Simulation summary

Compound; Space group; System; Method; Remark; Result
cubic BiAlO3; -; at 2 GPa; PBEsol; -; "min. optical phonon freq. at Γ (imag. as negative) -160.4 cm⁻¹; mean clamped-ion dielectric constant 8.120; directionally averaged long-wavelength refractive index 2.849; double refraction (n_e − n_o) 0.000"
α-yttrium; -; ε_[11-20] = -0.75%, uniaxial; MEAM (force field); -; min. optical phonon freq. at Γ (imag. as negative) 97.12 cm⁻¹
PtCoCuAl; P4mm, tetragonal; -; PBE; -; min. optical phonon freq. at Γ (imag. as negative) 136.7 cm⁻¹
CdSnO2; P4mm; -; SevenNet-l3i5+D3(BJ) (machine-learned potential); doubtful: it relaxed to a cell whose proportions differ from the given one's by over 8%; min. optical phonon freq. at Γ (imag. as negative) 93.44 cm⁻¹
O3-type NaCrS2; R-3m; -1% biaxial strain in the (0001) plane; MACE-MPA-0 (machine-learned potential); -; min. optical phonon freq. at Γ (imag. as negative) 137.9 cm⁻¹
InScO3; P63/mmc, hexagonal; -; PBE; -; "min. optical phonon freq. at Γ (imag. as negative) 68.79 cm⁻¹; mean clamped-ion dielectric constant 4.676; directionally averaged long-wavelength refractive index 2.162; double refraction (n_e − n_o) -0.017"
Fe8Co7Ni; P4/mmm; -; MACE-MPA-0 (machine-learned potential); -; min. optical phonon freq. at Γ (imag. as negative) 59.05 cm⁻¹
Fe2ZrO4; Fd-3m; -; PET-OMat-S (machine-learned potential); -; min. optical phonon freq. at Γ (imag. as negative) 132.3 cm⁻¹